Relaxed structures from a DFT study of Fe on In's site near the interface of amorphous HfO2 on amorphous In3GaZn2O8

They can include metastable forms and reference structures, such as a clean host or a free molecule. Learned potentials proposed many of the starting structures, and made any amorphous part.

A periodic cell (FeGa20Hf80In59O320Zn40, charge +1, net moment 4 μB), relaxed in HSE06:
520
Lattice="11 11 0 -11 11 0 0 0 26.6804" pbc="T T T"
O -5.833 14.376 0.079
In 1.622 9.264 0.205
In 1.726 20.078 0.249
O 4.272 5.855 0.319
O 4.143 16.646 0.353
O -6.052 11.014 0.574
O 4.939 11.062 0.579
Fe -1.264 12.415 0.61
O -7.482 8.228 0.738
O 3.393 8.319 0.71
O -0.816 16.137 0.679
Ga 0.782 4.038 0.778
Ga 0.502 14.871 0.788
In -1.418 1.816 0.945
O 0.616 18.353 0.949
O -0.53 5.374 0.956
O 0.34 7.78 1.077
Zn -6.049 12.817 1.191
Zn 4.927 12.911 1.156
O -4.034 5.248 1.434
Zn -4.122 7.295 1.399
Zn 6.898 7.467 1.443
O 7.41 9.61 1.443
O -3.556 9.771 1.405
O 0.305 13.103 1.359
O -4.002 16.415 1.399
O -2.201 7.339 1.539
O -2.073 18.349 1.56
In -1.417 9.361 1.74
In -1.46 20.402 1.8
O 0.656 20.976 1.845
O 0.554 2.5 1.889
O 0.68 10.138 1.938
In -9.193 11.807 1.946
O 1.873 5.014 1.996
In -6.119 9.49 1.962
In 4.748 9.518 1.962
Zn -5.264 15.124 2.047
In 3.604 6.528 2.116
In 1.792 11.906 2.125
In 3.737 17.52 2.13
Zn 7.153 11.408 2.178
O -1.692 11.525 2.17
Zn -3.766 11.497 2.272
O 1.36 15.544 2.349
In -2.153 5.263 2.379
Ga 0.661 6.434 2.364
In -2.184 16.251 2.358
Ga 0.741 17.325 2.447
O 9.2 11.395 2.489
O -7.554 13.051 2.477
O 3.438 13.153 2.489
O -4.541 13.309 2.451
O 6.365 13.272 2.533
Zn 5.899 15.119 2.528
O 5.325 7.638 2.75
O -1.863 3.195 2.772
O -5.586 7.598 2.788
O -7.95 10.292 2.935
O 3.066 10.393 3.011
O -1.732 14.327 2.994
O 2.047 7.308 3.247
Zn 3.007 3.774 3.281
O 4.582 4.995 3.345
O 2.138 18.187 3.271
O -5.255 10.707 3.522
O 5.76 10.698 3.505
Zn 2.988 14.733 3.507
O 4.508 16.006 3.471
O -0.592 6.073 3.653
In 1.476 9.183 3.705
O -0.554 17.011 3.679
In 1.499 20.111 3.716
Zn 4.226 11.824 3.848
O -0.863 9.225 3.856
Zn -6.875 11.751 3.865
Zn -3.282 13.575 3.919
O -0.76 20.07 3.898
In -0.012 3.258 3.986
Zn 7.73 13.388 3.97
O 0.688 12.511 4.123
In -0.009 14.725 4.124
O -3.183 5.621 4.237
O 0.649 1.193 4.272
O -3.121 16.669 4.284
In -1.002 11.305 4.377
In 9.901 11.077 4.546
In 5.742 6.531 4.619
In -5.233 6.588 4.723
In -1.805 7.465 4.674
In -1.84 18.413 4.706
O 1.815 3.927 4.767
O 7.207 8.115 4.84
O -2.963 11.718 4.793
O -3.76 8.113 4.903
O 7.979 11.659 4.96
O 1.881 14.876 5.078
In 6.566 9.945 5.317
In -4.361 9.983 5.288
O -7.559 12.3 5.517
O 3.483 12.39 5.477
O -1.203 3.656 5.616
O 3.804 6.872 5.639
O -9.185 9.198 5.748
O 1.796 9.177 5.72
O -3.908 14.121 5.694
O 7.054 14.084 5.686
O 3.839 17.921 5.709
Ga -2.916 4.641 5.837
O -1.173 14.853 5.79
Ga -2.93 15.705 5.921
In 2.577 5.231 6.206
In 1.531 12.466 6.167
O -6.261 9.729 6.308
O 4.661 9.736 6.282
In -9.493 12.111 6.254
O -4.703 5.489 6.386
O -0.259 11.205 6.399
In 2.643 16.316 6.387
O -4.723 16.519 6.36
O -1.128 8 6.541
Ga 3.323 8.433 6.493
O 10.643 11.005 6.535
Ga -7.637 8.49 6.551
O -1.152 18.927 6.578
Zn 0.278 9.291 6.91
Ga -6.747 11.415 6.932
Ga 4.19 11.425 6.9
In -3.344 12.454 6.892
Zn -5.501 14.596 6.885
Zn 5.512 14.588 6.932
In 7.594 12.41 6.967
Zn 0.299 20.139 7.003
O -3.529 10.405 7.148
O 7.381 10.349 7.205
O -2.165 5.336 7.398
O -5.418 12.576 7.372
O 5.532 12.563 7.404
O 3.807 4.236 7.489
O 1.008 5.507 7.472
In -0.436 3.97 7.648
O 3.852 15.257 7.605
O -2.29 16.352 7.57
O 1.013 16.61 7.557
In -0.434 15.072 7.76
O 0.832 2.238 7.913
Ga -1.845 7.068 7.913
O -8.283 11.268 7.905
O 2.671 11.373 7.884
O 0.855 13.361 7.946
Ga -1.894 18.087 7.995
O -1.936 2.298 8.062
O -1.924 13.322 8.068
Zn -4.614 6.051 8.198
O 2.838 8.117 8.246
Zn -4.621 17.045 8.188
O 2.853 19.119 8.281
In -0.636 11.648 8.518
In 10.295 11.568 8.574
O -3.459 7.575 8.713
O 7.492 7.591 8.774
O 0.463 9.809 8.807
O -4.689 15.068 8.819
O 6.357 15.079 8.835
O 0.473 20.754 8.877
Zn 1.469 6.741 8.951
In -3.951 9.692 9.05
In 7.001 9.687 9.108
Zn 1.478 17.77 9.067
O -0.595 7.028 9.268
O -0.623 18.039 9.33
Zn 5.407 12.304 9.416
Zn -5.567 12.356 9.398
Zn -8.883 12.937 9.359
Zn 2.165 12.948 9.351
In 4.282 4.468 9.537
In -8.384 9.796 9.537
In 2.611 9.815 9.485
O -5.972 10.415 9.538
O 4.958 10.383 9.588
In 4.349 15.47 9.642
In -2.967 3.338 9.749
O 9.03 10.035 9.741
O -1.953 10.057 9.701
O 7.28 12.208 9.713
O -3.71 12.255 9.728
O -0.972 4.234 9.772
O 5.259 6.407 9.837
In -2.992 14.357 9.753
O -0.976 15.25 9.831
O -5.7 6.42 9.863
O -7.027 13.454 9.882
O 4.008 13.457 9.923
O 2.642 5.666 10.237
Ga -0.5 8.823 10.222
O 2.685 16.683 10.296
Ga -0.514 19.809 10.287
O -0.586 1.195 10.523
O -0.557 12.215 10.495
O 1.313 8.075 10.666
O -8.695 11.453 10.745
O 2.323 11.452 10.731
O 1.308 19.046 10.739
Ga -1.198 5.909 10.76
Ga -1.223 16.919 10.817
In -3.969 7.077 10.996
In 6.986 7.067 10.997
In 3.767 7.192 11.111
O -4.354 9.088 11.123
O 1.64 2.962 11.184
O -2.984 5.276 11.167
In -7.183 7.196 11.168
O 6.617 9.088 11.169
In -2.453 11.576 11.223
O 1.665 13.977 11.204
O -3.01 16.274 11.175
O -1.832 7.672 11.31
In 8.512 11.571 11.257
O -1.865 18.672 11.364
O -7.415 9.164 11.522
Ga -5.825 10.146 11.502
In -0.396 3.03 11.577
O 3.538 9.141 11.58
Ga 5.128 10.126 11.562
In -0.379 14.031 11.586
O -2.493 2.699 11.757
Zn 0.762 11.387 11.825
O -2.475 13.702 11.764
Zn -10.251 11.384 11.852
In -7.447 12.917 11.924
In 3.568 12.916 11.939
O 4.032 4.064 12.103
In 2.024 4.788 12.095
O -0.199 9.699 12.068
O 4.07 15.085 12.11
In 2.047 15.792 12.131
O -0.207 20.691 12.111
O -0.132 5.227 12.152
O -5.584 11.883 12.217
O 5.422 11.873 12.242
O -0.116 16.248 12.182
O 5.392 6.757 12.547
O -5.565 6.763 12.578
In 1.338 8.339 12.756
In 1.314 19.326 12.811
Zn -2.947 4.218 12.894
Zn -2.966 15.199 12.899
O -2.943 10.698 12.994
O 8.065 10.708 13.043
In -1.866 8.803 13.073
O -0.153 12.517 13.148
In -1.888 19.803 13.117
O -0.176 1.518 13.163
O 2.579 6.593 13.156
O 2.625 17.618 13.193
Ga 4.959 5.102 13.262
Ga 5.013 16.1 13.281
O -8.379 12.004 13.58
O 2.633 12.011 13.576
O -5.795 9.859 13.68
O 5.203 9.851 13.693
O -0.289 7.499 13.837
O -4.618 15.109 13.798
O 6.407 15.068 13.806
O 1.231 3.941 13.948
O -0.304 18.496 13.879
Zn 5.858 8.04 13.993
Zn -5.113 8.068 14.032
O 1.245 14.944 13.969
O -3.253 7.758 14.104
O 7.721 7.757 14.133
Hf -4.635 11.412 14.188
Hf 6.373 11.393 14.236
Zn 3.373 10.366 14.346
O -1.799 4.607 14.405
Hf -0.025 5.594 14.363
Zn -7.613 10.372 14.363
O -1.807 15.595 14.406
Hf -0.03 16.58 14.371
O 2.235 8.767 14.648
Hf 1.189 2.049 14.678
O -8.771 8.777 14.69
Zn -1.193 11.725 14.674
Zn 9.788 11.747 14.713
Hf 1.204 13.028 14.688
O 4.308 5.302 15.001
O 4.344 16.298 15.014
O -5.79 12.927 15.081
O 5.219 12.905 15.113
Hf 3.125 7.006 15.348
Hf 3.168 17.985 15.332
O -10.486 10.979 15.418
O 0.512 10.962 15.386
O -2.91 11.436 15.351
O 8.095 11.403 15.425
Zn -2.711 6.722 15.57
Zn -2.725 17.717 15.591
O -0.563 2.448 15.665
O -6.113 8.007 15.713
O 4.896 7.964 15.696
O -0.556 13.433 15.65
O 1.482 5.911 15.818
Hf -5.189 14.91 15.762
Hf 5.842 14.86 15.778
O 1.492 16.949 15.818
O 5.871 10.745 16.207
O -5.118 10.774 16.203
O -8.53 13.349 16.235
O 2.471 13.375 16.241
O -0.999 16.941 16.247
O -0.993 5.951 16.253
O 3.125 10.708 16.307
O -3.518 13.804 16.346
Hf -1.752 3.881 16.427
O -4.002 5.406 16.38
O -7.834 10.678 16.353
O 7.499 13.773 16.398
Hf -1.751 14.848 16.41
O -4.068 16.452 16.401
Hf -9.631 9.737 16.665
Hf 1.365 9.743 16.687
Hf -6.644 12.231 16.826
Hf 4.353 12.19 16.864
O -3.388 7.921 17.073
O 7.656 7.924 17.098
Hf 5.824 8.913 17.222
O 2.486 7.821 17.265
O -0.192 8.276 17.338
Hf -5.18 8.966 17.286
Hf -3.204 11.906 17.268
O -6.34 14.396 17.349
O 2.521 18.816 17.307
Hf 7.809 11.888 17.351
O 4.684 14.379 17.359
O -0.188 19.271 17.384
O 0.133 4.097 17.595
Hf 0.657 6.407 17.643
O -1.519 10.678 17.64
O 0.15 15.111 17.578
Hf 0.605 17.376 17.629
O 9.523 10.659 17.689
Hf 2 3.281 17.917
Hf 2.021 14.296 17.921
O -2.361 4.623 18.229
O -1.769 13.07 18.229
O -2.352 15.654 18.187
O -1.759 2.028 18.307
Hf -3.92 5.998 18.347
Hf -1.942 8.794 18.297
O -5.045 12.291 18.299
O 5.944 12.251 18.344
O -5.713 7.325 18.404
Hf -3.913 17 18.37
Hf -1.94 19.8 18.374
O 5.324 7.364 18.462
O 4.514 9.87 18.544
O -3.754 10.047 18.509
O 7.245 10.021 18.548
O -9.619 10.596 18.511
O 1.274 10.685 18.48
O 2.191 5.148 18.706
O -7.622 12.862 18.698
O 3.357 12.873 18.692
O 2.181 16.188 18.709
O -6.408 9.796 18.763
O 0.888 2.095 19.095
O 0.877 13.129 19.123
Hf -7.497 8.05 19.2
Hf -0.455 0.517 19.258
Hf -0.564 11.545 19.26
Hf -0.94 3.631 19.435
Hf 3.633 8.134 19.422
Hf -5.799 13.977 19.44
Hf -0.942 14.667 19.41
O -4.954 15.736 19.377
O 6.008 15.784 19.372
O -0.309 5.846 19.506
O -2.648 7.169 19.48
Hf 5.239 13.977 19.456
O -0.323 16.859 19.504
O -2.644 18.168 19.512
O 1.521 7.689 19.75
O 1.458 18.712 19.76
O -0.893 9.408 19.891
O -0.953 20.475 20.035
Hf 5.882 10.704 20.051
Hf -4.776 10.977 20.144
Hf -8.362 11.555 20.099
Hf 2.452 11.674 20.102
O -4.205 13.255 20.491
O 6.799 13.386 20.543
Hf 1.538 5.748 20.623
Hf 1.513 16.764 20.627
O 3.653 17.618 20.629
O -1.103 1.853 20.749
O -2.27 4.438 20.747
O 3.636 6.527 20.663
O 4.476 12.016 20.749
O -1.173 12.992 20.682
O -2.326 15.481 20.681
O -8.031 9.573 20.78
O 2.677 9.712 20.756
O -6.438 12.027 20.783
O 5.031 9.04 20.937
O 0.522 3.943 21.011
O -3.039 10.838 21.05
O -10.216 11.107 21.005
O 0.583 11.171 21.017
O 0.46 15.009 21.046
Hf -1.712 6.305 21.13
O 4.252 14.671 21.136
Hf -1.692 17.308 21.139
Hf 0.664 9.04 21.171
O -6.666 14.676 21.183
Hf 0.773 20.039 21.235
O 7.303 10.609 21.412
O -5.167 9.549 21.651
O -8.644 12.893 21.687
O 2.244 12.916 21.74
O 0.102 6.919 21.877
Hf -3.531 14.451 21.922
O 0.111 17.971 21.89
Hf 7.461 14.458 22.013
Hf 0.399 2.117 22.066
O -3.017 7.54 22.079
Hf 0.26 13.149 22.106
O -2.94 18.586 22.091
Hf 4.364 16.483 22.191
Hf 4.378 5.488 22.264
O -4.631 5.15 22.423
O -4.6 16.17 22.383
O 2.254 5.573 22.528
Hf -3.096 9.503 22.487
O 2.259 16.629 22.506
Hf 3.843 9.166 22.616
Hf -6.957 9.163 22.658
O -0.955 9.295 22.67
Hf 8.239 9.499 22.656
Hf -6.865 13.151 22.699
Hf 4.093 13.16 22.665
O 1.916 8.536 22.833
O 2.016 19.551 22.846
O -0.742 20.396 22.811
O -2.157 16.319 23.034
O -2.173 5.313 23.059
O -6.906 11.079 23.222
O 4.112 11.076 23.164
O -4.798 13.263 23.18
O -2.11 13.593 23.185
O -2.188 2.588 23.321
O -6.206 7.297 23.26
O 4.751 7.393 23.264
O 6.137 13.327 23.281
O 3.995 15.057 23.634
O 0.639 0.657 23.739
O 0.481 11.623 23.726
O -6.926 15.028 23.687
O 0.368 3.209 23.81
Hf -3.773 6.532 23.795
Hf 1.313 6.806 23.799
Hf -3.758 17.562 23.764
Hf 1.338 17.864 23.792
O 0.382 14.22 23.851
O -2.518 10.809 24.14
O 7.292 8.615 24.241
O -3.868 8.574 24.261
O 8.608 10.874 24.274
Hf -0.612 10.076 24.498
Hf -1.335 15.205 24.532
Hf -1.366 4.189 24.569
Hf -3.438 12.685 24.571
O 3.133 12.897 24.631
Hf 7.482 12.662 24.679
O -7.782 12.875 24.682
Hf -0.47 21.241 24.702
O -7.153 9.16 24.847
O -0.105 16.896 24.837
O -0.073 5.834 24.908
O 3.696 9.231 24.853
O 5.711 5.836 24.987
O 2.792 6.277 25.02
O 6.1 11.137 24.968
O 2.787 17.272 25.023
O -5.24 5.8 25.083
O -4.878 11.278 25.074
O 0.516 8.415 25.179
O 0.593 19.485 25.231
Hf 1.126 1.923 25.271
Hf -6.931 11.114 25.325
Hf 4.08 11.146 25.299
Hf 1.071 12.753 25.321
O -3.155 14.549 25.281
O -2.579 6.151 25.447
O -2.616 17.221 25.43
O -3.036 3.446 25.535
Hf 3.805 4.371 25.647
Hf -6.525 7.308 25.592
Hf 4.443 7.424 25.585
Hf 3.616 15.232 25.584
Hf -3.745 9.787 25.992
Hf 7.31 9.837 26.029
O -0.763 13.726 26.027
O -1.788 9.04 26.103
O -0.201 0.594 26.195
O -0.458 3.131 26.217
O -0.209 11.242 26.16
O -1.676 20.105 26.217
O 2.101 3.547 26.275
Zn -4.39 4.552 26.335
Hf -0.999 7.057 26.32
O 1.863 14.544 26.275
Zn -4.171 15.824 26.261
Hf -0.981 18.047 26.342
O 5.097 14.149 26.393
O 6.013 8.314 26.526
O -8.687 11.179 26.513
O 2.303 11.28 26.472
O -2.813 11.999 26.545
O -4.987 8.268 26.622
O 7.896 11.914 26.666
